{"compound": "Rb2NiF5", "space_group": "P4/mmm, no. 123", "method": "hybrid DFT (HSE06)", "formation energy per atom [eV/atom]": -2.5}